Computed values

compound, system, theory, remark, result
amorphous HfO2 with 6.7 OH per nm², "dichlorobis(cyclopentadienyl)hafnium adsorbed, 1.19 nm² cell", r2SCAN+rVV10, one patch of a glass that a learned potential made, shortest distance from the molecule's Cl to the surface's H 2.49 Å; net Bader charge of the adsorbed molecule 0.00 e
amorphous SiO2 film surface with an areal OH density of 4.1/nm², "MoO2Cl2 adsorbed on a full inhibitor layer of benzotriazole (bound by benzotriazole + OH* → C6H4N3* + H2O; 2.1 per nm²), less one molecule per cell,, 1.45 nm² surface unit cell", r2SCAN+rVV10, a better pose may have been missed; one patch of a glass that a learned potential made; the reference layer relaxed to a lower form; the slab has a lower form, shortest distance from the molecule's Cl to the surface's H 2.34 Å; shortest distance from the molecule's Mo to the surface's O 2.40 Å; height of the precursor's Mo above the undisturbed layer's top heavy atom -0.2 Å; net Bader charge of the adsorbed molecule -0.07 e